DFT results

hybrid DFT (HSE06) run on GaAl₃AsSb₃ (R3m), uniaxial strain ∥ [11̄00]: +3%, transverse dimensions constant finished: theoretical bandgap = 0.63 eV
DFT (r2SCAN) run on Sr₃Ag₂Mg₂P₄ (P3̄m1), -1% isotropic strain within the (101̄0) plane finished: theoretical bandgap = 0.46 eV
DFT (LDA) run on Ca₂AuMg (P4/mmm) finished: theoretical bandgap = 0.00 eV
evGW0@r2SCAN run on PbFe2S4 (I4/m) finished: theoretical bandgap = 1.38 eV